Task: estimate the r²SCAN+rVV10 result for tetragonal Ti3TaCoAl5(1 1 0) (space group No. 99) (4.0 Å thick film).
Answer: work function 4.17 eV

Task: estimate the DFT-r2SCAN result for the (100) surface of Pd5In2Ge (space group Pbam) (5.6 Å film).
Answer: mean nearest-neighbour distance 2.568 Å, geometric slab thickness excluding atomic radii 4.331 Å and minimum atomic pair distance r_min 2.455 Å